When ordered LiSe0.5S0.5 [P6_3mc] is calculated with r2SCAN+rVV10, the formation energy referenced to the P63/mmc phases of LiS and LiSe is 14.60 meV atom⁻¹.